Calculated properties

r²SCAN-D4//ωB97X-D3(BJ) predicts that gaseous SH(OMe) (name: hydrido(methoxo)sulfur) (remark: not checked against measurements) has a vertical ionisation energy (VIE) of 9.40 eV, an IE_ad of 8.65 eV, an adiabatic electron affinity (EA_a) of 0.57 eV and a first VDE of the corresponding monoanion of 2.32 eV.

DFT-r2SCAN predicts that an In atom (neighbours O at 2.10, 2.18, 2.18, 2.19, 2.27 and 2.42 Å; nearest metal In at 3.23 Å; 3.53 Å from the defect) at an O vacancy (charge +2; the missing O was bonded to 3 In and 1 Zn; nearest metals In at 2.1 Å, Zn at 2.5 Å, In at 2.6 Å, In at 2.6 Å and In at 3.5 Å) in amorphous In-Zn oxide (In:Zn = 1:1) (remark: not checked against measurements; a learned potential made the glass; includes a lasting rearrangement of the glass; without the cell's charged background, about 0.2 eV higher per unit of positive charge; with the core hole its sign may differ) has an initial-state ΔBE(In 1s) vs. the In mean in the defect-free film of -0.29 eV and an In 1s binding energy shift without final-state effects, relative to the same atom in the absence of the defect of -0.53 eV.